orthorhombic CoMn₃ in Cmcm, (001) slab by r2SCAN -> surface formation energy 1.98 J m⁻²
monoclinic FeMnB in C2/m, (110) slab by r2SCAN -> surface formation energy 2.38 J m⁻²
tetragonal Al₂CuMn in I4/mmm, (114) slab by r2SCAN -> surface formation energy 1.39 J m⁻²
Si(CN2)2 in Pn-3m, (221) surface by r2SCAN (remark: may be polar) -> surface formation energy 1.23 J m⁻²
tetragonal Co₂BaGe₂ in I4/mmm, (105) slab, non-spin-polarized by PBEsol -> surface formation energy 1.12 J m⁻²
Fe13Ga3 in Pm-3m, (111) surface by r2SCAN -> surface formation energy 2.33 J m⁻²
orthorhombic GaNb₃Si in Cmmm, (110) slab by r2SCAN -> surface formation energy 2.40 J m⁻²
GaPSe2S2 in P222, (011) surface by r2SCAN (remark: perhaps lowered by a distortion) -> surface formation energy 0.25 J m⁻²